Computed values

DFT-HSE06 predicts that a (100) slab of Mg6CuZn (I4/mmm, No. 139) (film thickness 11.0 Å) (remark: doubtful) has a density of states within about 0.2 eV of the Fermi energy of 0.373 states/eV per atom.
DFT (LDA) gives a (110) slab of HfTiTaPd (P4mm, No. 99) (film thickness 4.6 Å) a density of states within about 0.2 eV of the Fermi energy of 1.265 states/eV per atom.
DFT-PBEsol gives a (11-20) slab of VSn2 (P6422, No. 181) (film thickness 11.3 Å) (remark: doubtful) a density of states within about 0.2 eV of the Fermi energy of 0.782 states/eV per atom, a near-EF spin polarization of 1.22 % and a maximum site-projected spin moment of 2.449 μ_B.
DFT-r2SCAN gives a (101) slab of La2Ta2O5Se2 (I4/mmm, No. 139) (film thickness 12.0 Å) a density of states within about 0.2 eV of the Fermi energy of 0.375 states/eV per atom.
DFT-HSE06 predicts that the (001) surface of MnB (Cmcm) (17.6 Å film) has a density of states within about 0.2 eV of the Fermi energy of 0.227 states/eV per atom, a near-EF spin polarization of -6.39 % and a maximum site-projected spin moment of 3.494 μ_B.
DFT-HSE06 predicts that a (11-20) slab of Ti4AuC2Sb (P-6m2, No. 187) (film thickness 4.7 Å) has a density of states within about 0.2 eV of the Fermi energy of 0.472 states/eV per atom.
DFT-r2SCAN gives a (11-20) slab of V2GaC (R-3m, No. 166) (film thickness 5.8 Å) a density of states within about 0.2 eV of the Fermi energy of 0.590 states/eV per atom.
v2-sregTM predicts that the (11-20) surface of Mg6Y2Zr (P6/mmm) (8.9 Å film) has a density of states within about 0.2 eV of the Fermi energy of 1.214 states/eV per atom.
DFT (LDA) predicts that a (001) slab of MnCoPt2Ni2 (P2/m, No. 10) (film thickness 6.3 Å) has a density of states within about 0.2 eV of the Fermi energy of 1.184 states/eV per atom, a near-EF spin polarization of -11.89 % and a maximum site-projected spin moment of 3.300 μ_B.
DFT-r2SCAN predicts that a (10-10) slab of Ti3Ru2Sn3 (P-62m, No. 189) (film thickness 18.8 Å) has a density of states within about 0.2 eV of the Fermi energy of 0.573 states/eV per atom.
r2SCAN+D3(BJ)-ATM gives the (110) surface of SrCd2 (Imma) (4.3 Å film) (remark: doubtful) a density of states within about 0.2 eV of the Fermi energy of 0.465 states/eV per atom.
HSEsol gives MgSc4Al5 (P4/mmm, No. 123) a density of states within about 0.2 eV of the Fermi energy of 0.414 states/eV per atom.
HSE03 predicts that Pd5Cu4 (I4/mmm, No. 139) has a density of states within about 0.2 eV of the Fermi energy of 0.397 states/eV per atom.
DFT-r2SCAN gives a (001) slab of TaNiB (Cmcm, No. 63) (film thickness 6.1 Å) (remark: doubtful) a density of states within about 0.2 eV of the Fermi energy of 0.729 states/eV per atom.
DFT-PBEsol gives a (001) slab of Ca4IrCu (C2/c, No. 15) (film thickness 5.3 Å) (remark: doubtful) a density of states within about 0.2 eV of the Fermi energy of 0.672 states/eV per atom.
DFT-r2SCAN predicts that a (10-10) slab of Y2Rh3Si (P63/mmc, No. 194) (film thickness 14.2 Å) has a density of states within about 0.2 eV of the Fermi energy of 0.555 states/eV per atom.